First-principles data

rev-vdW-DF2 run on reaction Ru(acac)2(CO)* → Ru(acac)(CO)* + acac* on Ru(10-15), acac: acetylacetonate (remark: this method missed its lab check; the barrier may be far too high, as the path may not begin at the reactant's lowest pose; no saddle, and the path may rise further) finished: E_a along the proposed path (from the adsorbed reactant) = 0.35 eV